Calculated properties

With transition-state theory on rev-vdW-DF2//r²SCAN+rVV10 (no better than guessing on published processes), we obtain for the initial uptake of tetrakis(tert-butoxo)hafnium after the inhibitor bis(dimethylamino)dimethylsilane (100 Pa; a full layer wherever it stays) on bare Cu(111) versus amorphous SiO2 with 4.1 OH per nm² (precursor at 10 Pa) (remark: this method missed its lab check on sticking probabilities; first steps on ideal surfaces, not a film's selectivity; one patch of a glass that a learned potential made; the slab has a lower form; this approach missed its lab check on selectivity; uptake on SiO2 may be too high) a log10(R_Cu(111)/R_SiO2) for uptake at 150 °C of 17.6.